Simulation summary

When NbW3S2Se6 in No. 156 is calculated with vdW-DF3-opt2, the ΔHf is -0.75 eV per atom.
When AuGaSe2O8 in No. 12 is calculated with r2SCAN+D4, the ΔHf is -0.80 eV per atom.
We ran optB88-vdW on Hf2SnSe4Te2 in No. 156 (remark: doubtful: it includes the strain energy of another functional's geometry) and found that its ΔHf is -0.88 eV per atom.
We ran DFT (PBEsol) on LuVO4 in No. 13 and found that its ΔHf is -2.97 eV per atom.
When HfTeSe2S2 in No. 2 is calculated with HSE06+D3(BJ), the ΔHf is -0.83 eV per atom.
We ran DFT (PBEsol) on Sn2Ge2Te3Se5 in No. 1 and found that its ΔHf is -0.14 eV per atom.
We ran N12 on K2GeCl6 in I4/m (remark: doubtful: it includes the strain energy of another functional's geometry) and found that its ΔHf is -1.33 eV per atom.
When MgZn3Y2Si4 in No. 69 is calculated with DFT-LDA, the ΔHf is -0.36 eV per atom.